DFT results

| compound | system | theory | remark | BE(Zr 3d5/2) relative to E_vac of the surface prior to adsorption (single-line experimental calibration) [eV] |
|---|---|---|---|---|
| clean m-ZrO2(-111) | surface Zr atom (bonded to 6 O, and to O of the adsorbate; 0.8 Å below the adsorbate-free surface's top heavy atom; one of 2 alike) beside intact adsorbed acetic acid, adsorbed at a surface density of 0.75 × 10¹⁴ per cm² | PBEsol ΔSCF on r2SCAN+rVV10 geometries | its lab check passed, but had no case like this; its calibration, in a metal, may not carry over; at best metastable, as a reacted form is lower; less sure for a transition metal in a compound | 186.34 |